Task: estimate the HSE06 result for C$_{3}$O$_{6}$N$_{8}$ in P2$_{1}$2$_{1}$2, no. 18.
Answer: calculated bandgap energy 3.85 eV

Task: estimate the HSE06 result for MgCdTe$_{2}$ in P$\bar{4}$m2, no. 115.
Answer: calculated bandgap energy 2.33 eV

Task: estimate the HSEsol result for In$_{2}$GeSe in I$\bar{4}$2d, no. 122.
Answer: calculated bandgap energy 0.46 eV

Task: estimate the HSE06+D3 result for Ga$_{2}$Se$_{5}$ in C2/m, no. 12.
Answer: calculated bandgap energy 1.77 eV